DFT results

Task: estimate the r2SCAN result for Pt5AgSi [P4/mmm, #123].
Answer: volume 15.6 Å³ per atom

Q: What does PBEsol give for Ir2PtNi [I-4m2] (-0.75% biaxial strain in the (001) plane)?
A: The lowest q = 0 optical phonon frequency ν_opt (minus sign if imaginary) is 141.6 cm⁻¹.

Task: estimate the PBEsol result for Cd2Al3InO8 [R-3m, #166].
Answer: ⟨ε_∞⟩ 4.163, directionally averaged long-wavelength refractive index 2.040 and refractive index difference n_e − n_o 0.128

Task: estimate the PBEsol+D3(BJ) result for KNaCa2Br6 [R3] (remark: doubtful: it includes the strain energy of another functional's geometry).
Answer: E_form -2.14 eV per atom

Task: estimate the GFN1-xTB (tight binding) result for Pb3CdSe2Te2 [R-3m, #166].
Answer: polycrystalline shear modulus in the Voigt-Reuss-Hill approximation 22.93 GPa, E_Hill 62.14 GPa, elastic stiffness c11 97.14 GPa, elastic stiffness c12 51.97 GPa, elastic stiffness c13 62.24 GPa and elastic stiffness c33 96.45 GPa

Q: What does PBEsol give for TiNbSnC [P63mc]?
A: The elastic stiffness c33 is 290.1 GPa, the elastic stiffness c44 is 111.3 GPa, the Poisson's ratio (Voigt–Reuss–Hill average) is 0.270, the longitudinal wave velocity of the polycrystalline aggregate is 6.169 km s⁻¹, the transverse elastic wave velocity in the polycrystal is 3.461 km s⁻¹ and the Debye temperature derived from elastic moduli is 465.7 K.

Task: estimate the r2SCAN result for Hf2N2O [I4/mmm, #139].
Answer: incompressibility 173 GPa

Q: What does PBEsol give for TiRhNiAl [F-43m, #216]?
A: The density of electronic states g(E) within roughly 0.2 eV on either side of the Fermi level is 0.875 states/eV per atom, the mean Fermi speed is 2.753 10⁵ m/s, the polycrystalline shear modulus in the Voigt-Reuss-Hill approximation is 43.48 GPa, the E_Hill is 121.4 GPa, the elastic stiffness c11 is 208.8 GPa and the elastic stiffness c12 is 188.0 GPa.